Calculated properties

compound  space group  method  result
BaMg$_{7}$O$_{32}$Zn$_{24}$  P1  r2SCANh  E$_{form}$ -1.95 eV per atom
Mn$_{3}$O$_{12}$Si$_{3}$V$_{2}$  Ia-3d  r2SCAN+U  shear modulus 63 GPa; modulus of elasticity in tension 167 GPa